Computed values

## Fe (iron) [Fm-3m], (001) surface, t<sub>film</sub> = 5.1 Å
DFT-PBEsol results
remark: doubtful
density of electronic states g(E) within roughly 0.2 eV on either side of the Fermi level: 2.627 states/eV per atom